At the HSE12 level, In5Ga3N8 (space group C2/m) shows a theoretical direct band gap of 1.821 eV.
At the PET-MAD-S 1.6 (machine-learned potential) level, TiW2Re4 (space group I4mm, no. 107) shows an enthalpy of formation of -0.06 eV per atom.
According to PBEsol, C49 TiSi2 (space group Cmcm) has an average DOS within approximately ±0.2 eV of the Fermi level of 0.263 states/eV per atom.
At the GLLB-SC level, BaS (space group Pm-3m) (at 1.5 GPa) shows a theoretical E_gap of 3.48 eV. In the lab, BaS (Fm-3m) at ambient pressure shows a band gap of 4.0 eV.